InFe2BiO6 (space group R3) was studied in r2SCAN+U, where its energy above hull equals 52 meV/atom, its density equals 7.43 g/cm³ and its formation energy with spin-orbit coupling equals -1.577 eV/atom.

Within r2SCAN meta-GGA, CaGeS2 (space group Pmn21) is found to have an energy above hull of 121 meV/atom, a cohesive energy of 4.25 eV/atom and a density of 3.32 g/cm³.